Simulation summary

## RuIr (I4₁/amd), substitutional platinum on the iridium site, on 1 of 16 sublattice sites
r2SCAN results
remark: doubtful
ΔE_sub: 0.1 eV

## CsAgCdTe2 (I-4m2), Zn substituting for Cd, 1 in 5
PBEsol results
ΔE_sub: 0.1 eV

## Ta₂Ni₂GeSi (Pmc2₁), substitutional arsenic on the silicon site, on 1 of 4 sublattice sites
optB88-vdW results
remark: doubtful: it includes the strain energy of another functional's geometry
ΔE_sub: 0.9 eV

## Ge3N4 (I41/amd), Au substituting for Ge (6-fold site), 1 in 12
HSE06 results
remark: doubtful: it includes the strain energy of another functional's geometry
ΔE_sub: 5.6 eV

## Y₈Ge₃TeSe₄ (R3̄m), substitutional bromine on the selenium site (site 1 of 2), on 1 of 8 sublattice sites
r²SCAN+SOC results
remark: doubtful: it includes the strain energy of another functional's geometry
ΔE_sub: 1.8 eV

## Cu₂Sn (P4/nmm), substitutional indium on the tin site, on 1 of 8 sublattice sites
r2SCAN results
ΔE_sub: 0.0 eV

## Ir2Si (Pnma), Ru substituting for Ir (site 1 of 2), 1 in 16
HSE06 results
remark: doubtful: it includes the strain energy of another functional's geometry
ΔE_sub: -0.2 eV

## Sc₃Zr₅N₈ (R3̄m), substitutional carbon on the nitrogen site (next to 3 Sc and 3 Zr), on 1 of 16 sublattice sites
PBEsol results
ΔE_sub: 2.2 eV

## InSiTe₃ (P3̄1m), substitutional rhodium on the indium site, on 1 of 6 sublattice sites
rVV10 results
ΔE_sub: -0.1 eV

## α-cristobalite beryllium fluoride, substitutional oxygen on the fluorine site, on 1 of 16 sublattice sites
HSE06 results
ΔE_sub: 3.8 eV

## Cr₅Pt₃ (Cmmm), substitutional iron on the platinum site (next to 8 Cr and 4 Pt), on 1 of 12 sublattice sites
PBEsol results
remark: doubtful
ΔE_sub: 1.1 eV

## η2-AlCu, substitutional mercury on the aluminum site (next to 5 Al and 6 Cu), on 1 of 15 sublattice sites
mBEEF results
remark: doubtful: it includes the strain energy of another functional's geometry
ΔE_sub: 0.8 eV